Calculated properties

When the (100) surface of MgCd2SSe2 in Imm2 (12.6 Å film) is calculated with DFT-r2SCAN, the electron affinity is 4.0 eV.

When an atomically thin sheet of Al2Si2P3Br3 in P31m, trigonal (3 ML) is calculated with sX-LDA (remark: doubtful), the electron affinity is 4.0 eV.

When Bi_Se in a sheet of ordered GaSe0.5S0.5 (sublattice concentration 1/8) is calculated with DFT-HSE06 (remark: doubtful), the electron affinity is 5.4 eV.

We ran DFT-HSE06 on the (110) surface of VGeO4 in I41md, tetragonal (4.4-Å-thick slab) and found that its electron affinity is 4.8 eV.

When V_S⁰ (site 2 of 2) in a sheet of Pt3TeS4Se (36 atoms/cell) is calculated with rev-vdW-DF2 (remark: doubtful), the electron affinity is 4.2 eV.

We ran DFT-r2SCAN on the (10-10) surface of Rb2CdSnCl6 in R-3, rhombohedral (4.4-Å-thick slab) and found that its electron affinity is 2.2 eV.

When the (001) surface of CsTl2NbTe4 in I-42m, tetragonal (4.5-Å-thick slab) is calculated with r2SCAN+D3(BJ), the electron affinity is 3.4 eV.

When a sheet of Li2ThBr6 in P-31m (2 layers) is calculated with r2SCAN+rVV10+SOC, the electron affinity is 3.4 eV.

We ran DFT-PBEsol on the (010) surface of InSb3Se6 in P21/m, monoclinic (6.1-Å-thick slab) and found that its electron affinity is 4.4 eV.

We ran DFT-r2SCAN on the (010) surface of wolframite-type MgMoO4 (5.7-Å-thick slab) and found that its electron affinity is 3.8 eV.

When the (111) surface of Cs2CeI6 in Fm-3m, cubic (13.6-Å-thick slab) is calculated with DFT-HSE06, the electron affinity is 4.5 eV.

When an atomically thin sheet of Mo3S2SeTe3 in Cm, monoclinic (1-layer slab) is calculated with r2SCAN+rVV10 (remark: doubtful), the electron affinity is 4.2 eV.

When Sc_Ca in a sheet of CaS2O6 (sublattice concentration 1/4) is calculated with MS1, the electron affinity is 2.1 eV.

We ran DFT (LDA) on an atomically thin sheet of PbCdBr2I2 in C2/m, monoclinic (1-layer slab) and found that its electron affinity is 4.2 eV.

When the (001) surface of NaP in P212121, orthorhombic (5.0-Å-thick slab) is calculated with DFT (LDA), the electron affinity is 1.8 eV.

When the (110) surface of Cs2AgIrCl6 in Fm-3m, cubic (14.2-Å-thick slab) is calculated with mBEEF, the electron affinity is 5.1 eV.

When the (101) surface of Cu2CoBr4 in I-42m, tetragonal (14.8-Å-thick slab) is calculated with DFT-r2SCAN, the electron affinity is 4.6 eV.

When the (100) surface of CaTiN2 in Pmmn, orthorhombic (7.2-Å-thick slab) is calculated with DFT-HSE06, the electron affinity is 1.4 eV.

We ran DFT-PBEsol on the (11-20) surface of Rb2MgFeH6 in P-3m1, trigonal (11.9-Å-thick slab) and found that its electron affinity is 1.7 eV.

When the (001) surface of InVO4-V (9.8-Å-thick slab) is calculated with rSCAN, the electron affinity is 5.1 eV.

We ran r2SCAN+D3(BJ) on an atomically thin sheet of Mg2Ga2S2Se3 and found that its electron affinity is 3.8 eV.

We ran DFT-HSE06 on a neutral Se vacancy (next to 1 Ga and 2 In) in a sheet of InGa3Se3S (32-atom cell) (remark: doubtful) and found that its electron affinity is 4.1 eV.

We ran HSE12 on the (11-20) surface of FrLuS2 in P63/mmc, hexagonal (4.0-Å-thick slab) and found that its electron affinity is 1.7 eV.

When the (100) surface of KNa2CrO4 in I-42m (5.7 Å film) is calculated with DFT-r2SCAN, the electron affinity is 3.2 eV.